[HISS] Al3Cu2NiZr3 [P-62m, no. 189]: computed bandgap energy = 0.0 eV
[r2SCAN+rVV10] Co4Ga5Rh [P4/mmm, no. 123], point defect V_Ga^× (site 3 of 3), 40 atoms/cell (remark: doubtful): electronic density of states near the Fermi level (within about 0.4 eV) = 0.436 states/eV per atom, spin polarisation in the vicinity of the Fermi level = 14.63 %, total spin magnetic moment of the cell = 2.583 μ_B, maximum local spin moment = 0.757 μ_B
[optB88-vdW] Pt5ZnAs [P4/mmm], neutral B interstitial, 28-atom cell: electronic density of states near the Fermi level (within about 0.4 eV) = 0.281 states/eV per atom
[r2SCAN+rVV10+SOC] MgNiSi [I4/mmm, no. 139], point defect Ge_Si, substitution level 1/10: electronic density of states near the Fermi level (within about 0.4 eV) = 0.495 states/eV per atom